{"compound": "AcBi", "space_group": "Fm-3m", "system": "temperature: 300, mass of: Bi, mass: 121.8", "method": "Boltzmann equation in r2SCAN, with Bi's mass set to 121.8", "remark": "without scattering by electrons; metallic, and in good metals electrons carry most of the heat; the lattice part leaves out scattering by electrons, so may be too high", "κ_L along c at room temperature (r2SCAN BTE, mass of one atomic species changed) [W/m·K]": 10.18}